Compound	Method	Remark	Result
Ge$_{46}$S$_{22}$Se$_{19}$Te$_{13}$ glass	r2SCAN with HSE06's shift	a learned potential made the glass; this method failed a lab check: Tauc gap, between like materials	calculated Tauc optical gap 0.880 eV
Ge$_{0.5}$Se$_{0.2}$S$_{0.3}$ glass	r2SCAN with HSE06's shift	a learned potential made the glass; this method failed a lab check: Tauc gap, between like materials	calculated Tauc optical gap 1.01 eV
Y$_{0.59}$Al$_{0.41}$O$_{1.5}$ glass	r2SCAN with HSE06's shift	a learned potential made the glass	calculated Tauc optical gap 5.57 eV; optical constant n at 633 nm 1.868
B$_{0.49}$Si$_{0.28}$Zr$_{0.23}$O$_{1.58}$N$_{0.12}$ glass	r²SCAN	a learned potential made the glass	ε$_{s}$ 6.56
Si$_{40}$Se$_{31}$As$_{29}$ glass	r2SCAN+rVV10	a learned potential made the glass	density (d) 3.647 g/cm³; modulus of elasticity in tension 36.6 GPa; mean number of nearest neighbours 3.10; mean bond distance 2.365 Å; energy of formation -0.119 eV atom⁻¹
amorphous Zr65Sc35 oxide	r²SCAN	a learned potential made the glass	ε$_{s}$ 23.5
amorphous Nb40Si32Ti28 oxide	r²SCAN	a learned potential made the glass	ε$_{s}$ 14.4
Se$_{61}$Si$_{25}$S$_{14}$ glass	r2SCAN with HSE06's shift	a learned potential made the glass	optical constant n at 1550 nm 2.103
Se$_{54}$Si$_{29}$In$_{17}$ glass	r2SCAN with HSE06's shift	a learned potential made the glass	optical constant n at 1550 nm 2.761
Se$_{85}$As$_{15}$ glass	HSE	a learned potential made the glass	calculated band gap E$_{g}$ excluding band-tail states 2.14 eV
Te$_{43.9}$Se$_{33.1}$Si$_{17}$Ga$_{6}$ glass	HSE	a learned potential made the glass	calculated band gap E$_{g}$ excluding band-tail states 1.67 eV
Si$_{0.89}$La$_{0.11}$O$_{1.39}$N$_{0.37}$ glass	r2SCAN with HSE06's shift	a learned potential made the glass	optical constant n at 633 nm 1.658
Y$_{0.61}$Al$_{0.39}$O$_{1.5}$ glass	r2SCAN+rVV10	a learned potential made the glass	density (d) 4.509 g/cm³; modulus of elasticity in tension 125 GPa; cation coordination number (mean) 5.64; mean bond distance 2.151 Å; energy of formation -3.61 eV atom⁻¹
SnO$_{2}$-In$_{2}$O$_{3}$-SiO$_{2}$ glass (19.7 mol% SiO$_{2}$ and 15.6 mol% In$_{2}$O$_{3}$, balance SnO$_{2}$)	r2SCAN with HSE06's shift	a learned potential made the glass	calculated Tauc optical gap 2.57 eV; optical constant n at 633 nm 1.980
amorphous Si61Mg39 oxynitride with 55% N	r²SCAN	a learned potential made the glass	ε$_{s}$ 8.69
B$_{2}$O$_{3}$-SiO$_{2}$-BaO-P$_{2}$O$_{5}$ glass (25.5 mol% B$_{2}$O$_{3}$, 24.8 mol% BaO and 12.4 mol% P$_{2}$O$_{5}$, balance SiO$_{2}$)	r2SCAN+rVV10	a learned potential made the glass	density (d) 3.002 g/cm³; modulus of elasticity in tension 46.4 GPa; cation coordination number (mean) 4.47; mean bond distance 1.949 Å; energy of formation -2.79 eV atom⁻¹